## ordered In0.75Ga0.25Se (space group P3m1), substitutional Pb on the In site (site 1 of 3), 8.33% Pb-doped
PBE+D3(BJ) results
remark: doubtful: the moment doesn't fit the electron count, so bands are partly filled on this k-mesh
theoretical ε(lowest unoccupied) − ε(highest occupied): 0.000 eV

## W2MoSi6 (space group C2/m), neutral Si vacancy (next to 2 Mo, 5 Si and 3 W), 27-atom cell
r²SCAN results
average outward displacement of the defect's nearest neighbors: -0.015 angstrom
largest displacement of a host atom: 0.105 angstrom

## ordered MoSe0.5Te1.5 (space group P3m1), neutral Se vacancy, 24-atom supercell, referenced to the pure elements
GGA-PBE results
remark: doubtful: it includes the strain energy of another functional's geometry
E_f: 3.22 eV

## Bi2Te3 (bismuth telluride) (space group R-3m), two-dimensional structure, 1-layer slab
LDA results
E_vac − E_CBM: 4.61 eV
lab value: Bi2Te3 (R-3m): electron affinity = 5.2 eV

## Cd2HgS2Te (space group P3m1), (11-20) surface, 8.6 Å film
GGA-PBEsol results
surface energy σ: 0.24 J/m^2

## Sn2CoMnO6 (space group R3)
PET-OMat-S (machine-learned potential) results
remark: not the ground state
volume per atom: 12.0 Å^3/atom

## CuSnF6 (space group P-1), neutral Cu vacancy, 32-atom cell
r²SCAN results
total magnetization of the cell: 5 μB
largest local spin magnetic moment μ_spin: 1.158 μB

## SnSiO4 (space group Cmmm), (010) surface, 12.9 Å film
HSE results
VBM depth below vacuum: 8.38 eV

## In2Ga3AlAsP5 (space group Cm)
GGA-PBEsol results
volume per atom: 22.2 Å^3/atom

## (0001)-oriented hcp silver surface, 14.4 Å slab
MEAM (force field) results
surface energy σ: 0.82 J/m^2
lab value: Ag (Fm-3m): mean surface energy = 1.1 J/m² (solid-vapour, at the melting point)

## ilmenite-type NiMnO3 (space group R-3)
GGA-PBE results
remark: not the ground state
cell parameter a: 4.959 angstrom
unit-cell edge length c: 13.66 angstrom
lab value: a = 4.905 Å (ilmenite, 298 K)

## Pd3TaTi2Ge3 (space group Amm2)
LAK results
remark: doubtful: it includes the strain energy of another functional's geometry
formation enthalpy: -0.47 eV/atom